formula  case  method  remark  result
reaction H2* + Cl* → HCl* + H* on Si-terminated CoSi2(111) precovered with 9.9 Cl per nm²  1.12 nm² surface supercell  optB88-vdW//rev-vdW-DF2  not checked against measurements; the surface itself rearranges; the layer rearranges into a lower form than its reference; the layer has a lower arrangement that the search missed; may include a further rebuilding of the surface  reaction energy (each species adsorbed separately) -0.10 eV
the reaction Hf(N(CH3)2)3(NH)* → Hf(N(CH3)2)3* + NH* on Hf/N-terminated HfN(100)  -  r²SCAN+rVV10//rev-vdW-DF2  this method puts whole depositions too far uphill  reaction energy (each species adsorbed separately) 1.89 eV
bare (001) surface of monoclinic WO3  reaction AlMe3 → AlMe2* + Me* (dissociative adsorption), surface cell area 1.08 nm²  r²SCAN+rVV10  not checked against measurements  reaction energy (from the separated reactants to the product) -0.76 eV
dissociation of adsorbed SiH4 into adsorbed SiH3 and H on the Si/Ti-terminated Ti5Si3(0001) surface  -  rev-vdW-DF2  not checked against measurements; the program warned about an electronic state  reaction energy (each species adsorbed separately) -1.04 eV
otherwise uncovered (110) surface of GaAs  reaction In(CH3)2* → InCH3* + CH3* (decomposition of an adsorbed fragment; the group's CH3 moves to a surface Ga atom that is three or more bonds from its site, and its In atom bonds to a surface As atom that is two bonds from its site) at two bonded surface atoms (Ga-CH3 and As-In(CH3)2), surface cell area 1.35 nm²  rev-vdW-DF2//r²SCAN+rVV10  not checked against measurements; the surface rearranged as it relaxed  reaction energy (to the product, at the best site found) -0.18 eV
dissociation step *CF3C(O)CO → *CF3CO + *CO on the (100) facet of Ir  -  r²SCAN+rVV10//rev-vdW-DF2  not checked against measurements  reaction energy (each species adsorbed separately) -1.72 eV
the reaction AlI3* → AlI2* + I* on Al-terminated NiAl(100)  -  rev-vdW-DF2  this method puts whole depositions too far uphill; an adsorbate has partly split  reaction energy (each species adsorbed separately) -0.30 eV
bare β-Si3N4(0001)  etch step CHF3(g) → CHF (on 1 N) + 2 F (each on 1 Si), with the surface's Si-N parted, and Si-N and Si-N formed (CHF3 breaking its C-F bond), 1.50 nm² cell  rev-vdW-DF2//r²SCAN+rVV10  not checked against measurements; the surface is metastable, as it has a lower form  reaction energy (from the separated reactants to the product) -5.39 eV
dissociation of adsorbed CH3OH into adsorbed CH3O and H on PF3-precovered Mo(110) (3.6 PF3 per nm²)  1.12 nm² surface supercell  rev-vdW-DF2  not checked against measurements  reaction energy (each species adsorbed separately) -1.40 eV
step in which adsorbed CHCHCHCHCO and adsorbed O react to give adsorbed CCHCHCHCO and adsorbed OH on Pt(111)  -  RPBE//rev-vdW-DF2  not checked against measurements  reaction energy (each species adsorbed separately) -0.09 eV
reaction Al(CH3CH(CH2)CH3)(CH3)* → Al(CH3CH(CH2)CH3)* + CH3* on Al-terminated D023-ZrAl3(110)  -  optB88-vdW//rev-vdW-DF2  this method puts whole depositions too far uphill  reaction energy (each species adsorbed separately) -0.07 eV
porous carbon-doped oxide (SiCOH) with a methyl-to-silicon ratio of 2:3 (Si27C18O45H54 supercell)  reaction Si-O + H2S → Si-SH + H-O of one molecule with one Si-O bond, scission of a representative 1.63 Å bond, with 3 O and 1 C around the attacked silicon and 2 Si subtending 143° at the leaving oxygen  r²SCAN on r²SCAN+rVV10 geometries  the same calculation in r2SCAN+rVV10 missed its lab check on reaction energies; the glass is a bond-switching model  reaction energy (from the free gas and the empty glass, negative if favourable) 0.96 eV
the reaction RhCl(PF3)2* + Al* → Rh(PF3)2* + AlCl* on Rh(100)  -  RPBE//rev-vdW-DF2  this method puts whole depositions too far uphill; a bond is so stretched that an adsorbate may be little more than its pieces; a ligand is bound by another atom than usual  reaction energy (each species adsorbed separately) -0.56 eV
hydroxylated m-ZrO2(001) with 7.5 bridging OH per nm²  etch step *Zr + *OH + HCl(g) + H2O(g) → *Zr-Cl + H2O(g) + H2O(g) (HCl turning OH into H2O, with H2O as the proton's relay), 1.07 nm² supercell  HSE06-D3(BJ)//r²SCAN+rVV10  not checked against measurements  reaction energy (from the separated reactants to the separated products) 0.08 eV; reaction energy (from the separated reactants to the separated products, at the best site found) -0.11 eV; reaction energy (from the separated reactants to the adsorbed products, before desorption) -1.74 eV
pristine amorphous InGaZnO4  etch step Cl2(g) → Cl (on 1 O) + Cl (on 1 Zn) (Cl2 breaking its Cl-Cl bond), 1.16 nm² supercell  RPBE//r²SCAN+rVV10  not checked against measurements; one patch of a glass that a learned potential made; the molecule's bond ends only stretched, and its full parting wasn't followed  reaction energy (from the separated reactants to the product) -0.36 eV
hydrogen-terminated silicon (110) with one Si-H bond per top-layer atom  etch step (*Si)(*SiH)2SiH + Br(g) → (*Si)(*SiH)2Si• + HBr(g) (Br• taking H), 1.25 nm² supercell  rev-vdW-DF2//r²SCAN+rVV10  not checked against measurements; without the halogen atom's spin-orbit coupling  reaction energy (from the separated reactants to the separated products) -0.52 eV; reaction energy (from the separated reactants to the adsorbed products, before desorption) -0.89 eV
bare InAs(110) surface  etch step (*AsF)(*F)2InF → the surface without it + InF3(g) (InF3 leaving; once the site has reacted with 3 F2), surface unit cell of 1.57 nm²  ωB97M-V//r²SCAN+rVV10  not checked against measurements  reaction energy (to the separated products) 2.12 eV; desorption energy of the gaseous product 2.12 eV
the reaction Al(dmap)I2* → AlI2* + dmap* on Al/Cu-terminated θ-CuAl2(101)  dmap: 1-dimethylamino-2-propoxide  RPBE//rev-vdW-DF2  this method puts whole depositions too far uphill  reaction energy (each species adsorbed separately) -0.01 eV
(0001)-oriented LaF3 surface  ligand transfer F* + AlH(CH3)2 → H* + AlF(CH3)2, which hands H to a top La atom (originally bonded to 9 F), surface unit cell of 1.33 nm²  RPBE//r²SCAN+rVV10  not checked against measurements; other bonds change too  reaction energy (from the separated reactants to the separated products) 0.42 eV; reaction energy (from the separated reactants to the adsorbed products, before desorption) -0.31 eV; desorption energy of the gaseous product 0.72 eV
Ge(111) with one H bonded to every outermost Ge atom  etch step (*Ge)SiCl3 + Cl(g) → *Ge• + SiCl4(g) (Cl• breaking the last Si-Ge back bond, from the Si side), surface unit cell of 1.25 nm²  r²SCAN+rVV10  not checked against measurements; without the halogen atom's spin-orbit coupling  reaction energy (from the separated reactants to the separated products, at the best site found) -1.76 eV
the reaction SiH4* → SiH3* + H* on Ru(0001) precovered with 3.1 Me-amd per nm²  1.59 nm² cell, Me-amd: N,N'-dimethylacetamidinate  r²SCAN+rVV10//rev-vdW-DF2  not checked against measurements; an adsorbed state may be short-lived; it may split as it lands  reaction energy (each species adsorbed separately) -0.73 eV
the reaction Si3H8* → SiH3SiHSiH3* + H* on Si-terminated NiSi2(111) precovered with 1.7 PF3 per nm²  1.15 nm² cell  optB88-vdW//rev-vdW-DF2  not checked against measurements; an adsorbed state may be short-lived  reaction energy (each species adsorbed separately) -0.85 eV
hydroxylated rutile SnO2(110) with terminal OH at 4.7 nm⁻² and bridging OH at 4.7 nm⁻²  reaction O-H* + O-SnMe3* → (O)2SnMe2* + CH4 (later ligand exchange; following O-H* + SnMe4 → O-SnMe3* + CH4; the grafted Sn is bonded to one O of the surface), surface cell area 1.29 nm²  HSE06-D3(BJ)//r²SCAN+rVV10  not checked against measurements; sensitive to the slab's thickness  reaction energy (to the separated products) -0.08 eV; reaction energy (to the adsorbed products, before desorption) -0.25 eV; desorption energy of the gaseous product 0.17 eV
Si36O75H6 model of amorphous SiO2 with a 1:6 OH-to-Si ratio  reaction Si-OH + HBr → Si-Br + H2O of one molecule with one Si-OH bond, averaged over 3 representative bonds  rev-vdW-DF2 on r²SCAN+rVV10 geometries  the same calculation in r2SCAN+rVV10 missed its lab check on reaction energies; the glass is a bond-switching model; at some sites it includes a lasting rearrangement of the glass  reaction energy (from the free gas and the empty glass, with the by-product removed to the gas, negative if favourable) 0.53 eV